Q: What does derived from a search for surface states (r²SCAN+rVV10) give for PbI2 in Pnnm (remark: may differ on a face or cut of like energy)?
A: The semi-local surface gap normalised to the bulk value, Eg,surf/Eg,bulk is 95 %.

Task: estimate the derived from a search for surface states (r²SCAN+rVV10) result for MgZnTe2 in I-42d (remark: may differ on a face or cut of like energy).
Answer: semi-local surface gap normalised to the bulk value, Eg,surf/Eg,bulk 100 %

Q: What does derived from a search for surface states (r²SCAN) give for Ga3Cu3Si5P8S4 in I-4 (remark: may differ on a face or cut of like energy; a learned potential puts a cut that couldn't be used 0.13 J/m² lower)?
A: The semi-local surface gap normalised to the bulk value, Eg,surf/Eg,bulk is 0.00 %.

Task: estimate the derived from a search for surface states (r²SCAN+rVV10) result for CdBeSe2 in I-42d (remark: may differ on a face or cut of like energy).
Answer: semi-local surface gap normalised to the bulk value, Eg,surf/Eg,bulk 100 %

Q: What does derived from a search for surface states (r²SCAN+rVV10) give for AgCuMgSiTe3Se in P1 (remark: may differ on a face or cut of like energy; a learned potential puts a cut that couldn't be used 0.06 J/m² lower)?
A: The semi-local surface gap normalised to the bulk value, Eg,surf/Eg,bulk is 60 %.

Q: What does derived from a search for surface states (r²SCAN) give for MgBe2N2 in P-3m1?
A: The semi-local surface gap normalised to the bulk value, Eg,surf/Eg,bulk is 65 %.

Q: What does derived from a search for surface states (r²SCAN) give for Al2ZnMgGeTe3 in Pc?
A: The semi-local surface gap normalised to the bulk value, Eg,surf/Eg,bulk is 96 %.

Task: estimate the derived from a search for surface states (r²SCAN+rVV10) result for Mg3ZnBeTe5 in P1 (remark: may differ on a face or cut of like energy).
Answer: semi-local surface gap normalised to the bulk value, Eg,surf/Eg,bulk 96 %

Q: What does derived from a search for surface states (r²SCAN) give for Al4Ge3O12 in P21212 (remark: may differ on a face or cut of like energy)?
A: The semi-local surface gap normalised to the bulk value, Eg,surf/Eg,bulk is 95 %.

Q: What does derived from a search for surface states (r²SCAN) give for BeSi4O9 in C2?
A: The semi-local surface gap normalised to the bulk value, Eg,surf/Eg,bulk is 84 %.

Q: What does derived from a search for surface states (r²SCAN) give for Al2GaInTe6 in P21?
A: The semi-local surface gap normalised to the bulk value, Eg,surf/Eg,bulk is 98 %.

Q: What does derived from a search for surface states (r²SCAN+rVV10) give for MgBaSbF in P4/nmm?
A: The semi-local surface gap normalised to the bulk value, Eg,surf/Eg,bulk is 83 %.

Q: What does derived from a search for surface states (r²SCAN) give for Ba2Ge3SiO10 in C2/m?
A: The semi-local surface gap normalised to the bulk value, Eg,surf/Eg,bulk is 100 %.

Task: estimate the derived from a search for surface states (r²SCAN) result for Be2ZnMgTe4 in I-4.
Answer: semi-local surface gap normalised to the bulk value, Eg,surf/Eg,bulk 94 %

Q: What does derived from a search for surface states (r²SCAN) give for protoenstatite (MgSiO3)?
A: The semi-local surface gap normalised to the bulk value, Eg,surf/Eg,bulk is 89 %.

Q: What does derived from a search for surface states (r²SCAN) give for Sr4GeSi3O16H8 in P1 (remark: may differ on a face or cut of like energy)?
A: The semi-local surface gap normalised to the bulk value, Eg,surf/Eg,bulk is 86 %.